Simulation summary

WRu4Ir (Amm2), -3.6% uniaxial strain along [100] | PBEsol | lattice constant a 4.155 Å | lattice constant b 2.757 Å | lattice constant c 14.27 Å | density 15.86 g/cm³ | mean distance to the nearest neighbour 2.607 Å | shortest distance from W to its first shell of neighbours 2.599 Å